Simulation summary

RP Sr4Zr3O10, 0% biaxially strained (001) film, P21/c structure, axes as in the high-symmetry RP parent cell, a ≤ b / PBEsol (remark: not checked against measurements; the Ruddlesden-Popper cell can't hold tilts that may lower it) / lattice constant a: 4.100 Å / lattice constant b: 4.100 Å / lattice constant c: 28.963 Å / volume per formula unit: 243.45 Å³ / mean bond angle at the anions that join octahedra: 156.2 degrees / largest deviation of a cell angle from 90°: 0.3 degrees
Al0.67Sc0.33N in the flat-layer P6_3/mmc-type hexagonal structure (planarity imposed), with Ca on 4.17% and Ti on 4.17% of cation sites, zero stress, one Al28Sc16Ti2Ca2N48 special quasirandom structure (SQS) / r²SCAN+rVV10 (remark: not checked against measurements) / lattice constant a: 3.471 Å / lattice constant c: 4.303 Å
Ba-doped rock-salt CaO (4 Ba replacing Ca in 16 formula units), one SQS realization, zero-stress geometry, s.g. P1, a ≤ b ≤ c in pseudocubic notation / r²SCAN+rVV10 (remark: not checked against measurements) / lattice constant a: 4.953 Å / lattice constant b: 4.987 Å / lattice constant c: 5.026 Å / volume per formula unit: 31.03 Å³ / largest deviation of a cell angle from 90°: 0.8 degrees
periodic (001) heterostructure of alternating SrTiO3 and SrHfO3 perovskite layers, 2/2 period, free-standing, orthorhombic Pmc2_1, apc ≤ bpc / r²SCAN+rVV10 (remark: not checked against measurements) / lattice constant a: 4.005 Å / lattice constant b: 4.005 Å / lattice constant c: 3.977 Å / volume per formula unit: 63.80 Å³ / mean bond angle at the anions that join octahedra: 162.3 degrees / largest deviation of a cell angle from 90°: 0.1 degrees